Calculated properties

Q: What does rSCAN give for Sc6AlGaN2 [Fm-3m] (remark: doubtful: it includes the strain energy of another functional's geometry)?
A: The excess enthalpy over a mechanical mixture of Pm-3m Sc3GaN and Pm-3m Sc3AlN is 0.650 meV/atom.